DFT-r2SCAN run on hexagonal Nb3S4 (P6_3/m, #176), O substituting for S (6-fold site), site fraction 1/16 finished: average DOS within approximately ±0.4 eV of the Fermi level = 0.422 states/eV per atom
DFT-HSE06 run on Ta2AuAl, (110) film, about 8 Å thick finished: calculated band gap = 0.00 eV
DFT-r2SCAN run on hexagonal BaMoO3 (P6_3/mmc, #194), neutral Mo interstitial, supercell size: 40 atoms, reference: pure elements finished: formation enthalpy = 5.85 eV
BEEF-vdW run on hexagonal LaNi2In (P6_3/mmc, #194), Y substituting for La, site fraction 1/8 (remark: doubtful: it includes the strain energy of another functional's geometry) finished: substitution energy = 0.02 eV
WC run on tetragonal TaCoAl5 (P4/mmm, #123), neutral Ta vacancy, supercell size: 28 atoms, reference: pure elements (remark: doubtful: it includes the strain energy of another functional's geometry) finished: formation enthalpy = 0.08 eV
EAM (force field) run on orthorhombic WPt6Cu5 (Cmmm, #65) (remark: doubtful: it relaxed to a cell whose proportions differ from the given one's by over 8%) finished: polycrystalline shear modulus in the Voigt-Reuss-Hill approximation = 52.27 GPa, VRH Young's modulus = 144.2 GPa, Poisson's ratio from the Hill-averaged bulk and shear moduli = 0.380, longitudinal sound velocity vl (polycrystalline) = 3.964 km s⁻¹, transverse elastic wave velocity in the polycrystal = 1.745 km s⁻¹, ΘD (elastic) = 246.4 K
vdW-DF-cx run on orthorhombic Ba2ZnSi3 (Fmmm, #69), Cu substituting for Zn, site fraction 1/4 finished: average DOS within approximately ±0.4 eV of the Fermi level = 0.411 states/eV per atom
DFT-r2SCAN run on In2GaSb3 (C2/m) finished: cell volume per atom = 26.7 Å³ per atom
DFT-PBEsol run on monoclinic YTl2BiS4 (P2/m, #10), Sn substituting for Bi, site fraction 1/4 finished: substitution energy = 0.28 eV
DFT-r2SCAN run on monoclinic NbW2Mo8 (C2/m, #12), neutral C interstitial, supercell of 33 atoms finished: max. displacement of host atoms = 0.331 Å
HISS run on rhombohedral discandium carbide (R-3m, #166), (11-20) face, t_film = 13.2 Å finished: calculated band gap = 0.00 eV
TPSS run on RhPtNi2Ge2 (P4mm), Al substituting for Ge (next to 4 Ni, 4 Pt and 1 Rh), 25% Al finished: average DOS within approximately ±0.4 eV of the Fermi level = 0.587 states/eV per atom
DFT-HSE06 run on monoclinic Ca2Mg10Al3Ga (C2, #5) (remark: doubtful: the cell and its end members may not have kept one structure) finished: CaMg5Ga2–CaMg5Al2 mixing energy (Immm endmembers as reference) = 10.21 meV per atom
B3LYP run on orthorhombic perovskite yttrium orthoscandate, Sb substituting for Sc, site fraction 1/8 finished: calculated max. energy gap near EF = 3.861 eV, calculated energy gap between occupied and unoccupied states = 3.861 eV; vs expt.: YScO3 (amorphous): band gap 6.0 eV (film)
DFT (LDA) run on tetragonal MgInSnBi (P4mm, #99), (110) face, t_film = 7.3 Å (remark: doubtful: it includes the strain energy of another functional's geometry) finished: surface formation energy = 0.52 J m-2
DFT-PBEsol run on tetragonal Sr2Ir2InSi (P4mm, #99), neutral Sr vacancy (9-fold site), supercell of 24 atoms finished: average DOS within approximately ±0.4 eV of the Fermi level = 0.406 states/eV per atom
DFT-r2SCAN run on tetragonal TiCu5In2 (P4/mmm, #123), neutral Cu vacancy (8-fold site), supercell size: 32 atoms, reference: pure elements finished: formation enthalpy = 0.40 eV
DFT-r2SCAN run on monoclinic SrCa5S6 (C2/m, #12) finished: calculated band gap = 2.82 eV
DFT-PBEsol run on orthorhombic AgCu2PS4 (Pmn2_1, #31), Mn substituting for Ag, site fraction 1/4 finished: cell spin magnetic moment = 4 Bohr magnetons, maximum local spin moment = 3.425 Bohr magnetons
DFT-r2SCAN run on monoclinic Cd5ZnS6 (Pm, #6), neutral Cd vacancy (site 4 of 5), supercell of 24 atoms (remark: doubtful: the moment doesn't fit the electron count, so bands are partly filled on this k-mesh) finished: cell spin magnetic moment = 1.623 Bohr magnetons, maximum local spin moment = 0.299 Bohr magnetons
EAM (force field) run on tetragonal FePt4Pd4 (I4/mmm, #139), (100) face, t_film = 8.2 Å finished: surface formation energy = 2.34 J m-2
DFT-r2SCAN run on Ge6STe5 (P1), neutral Ge vacancy (site 6 of 6), 24-atom cell finished: calculated max. energy gap near EF = 0.546 eV, calculated energy gap between occupied and unoccupied states = 0.000 eV
DFT-HSE06 run on tetragonal Y2ScInN (P4/mmm, #123) (remark: doubtful: it includes the strain energy of another functional's geometry) finished: Sc3InN–Y3InN mixing energy (Pm-3m endmembers as reference) = 22.71 meV per atom
DFT (LDA) run on Na2ScO6I (R-3), (11-20) surface, 5.5 Å film finished: ionization energy = 5.80 eV